Computed values

## CoAl2 [Fddd]
BEEF-vdW results
remark: doubtful: it includes the strain energy of another functional's geometry
formation enthalpy: -0.40 eV/atom

## Fe2BC [P-6m2]
SevenNet-l3i5 (machine-learned potential) results
formation enthalpy: 0.07 eV/atom

## WCr4 [I4/m]
GGA-PBEsol results
formation enthalpy: 0.06 eV/atom

## CaCrF6 [Fm-3m]
OFR2 results
formation enthalpy: -2.99 eV/atom

## ordered In0.8Al0.2P0.2Sb0.8 [R3m]
SCAN+rVV10 results
remark: doubtful: it includes the strain energy of another functional's geometry
formation enthalpy: -0.17 eV/atom

## TiBi2ScO6 [R3]
r²SCAN results
formation enthalpy: -2.35 eV/atom

## AuCuIn2 [P-6m2]
HSE results
formation enthalpy: 0.00 eV/atom

## C5H8Te3 [C2/c]
rVV10 results
formation enthalpy: 0.10 eV/atom

## Mo2WMn6Si3 [C2/m]
r²SCAN results
formation enthalpy: -0.07 eV/atom

## Ti2MoC2 [P-6m2]
BEEF-vdW results
formation enthalpy: -0.51 eV/atom

## CuLuTe2 [R-3m]
PET-OMAD-S+D3(BJ) (machine-learned potential) results
remark: doubtful: it relaxed to a cell whose proportions differ from the given one's by over 8%
formation enthalpy: -0.55 eV/atom

## RuAl2 [Pnma]
GGA-PBEsol results
formation enthalpy: -0.60 eV/atom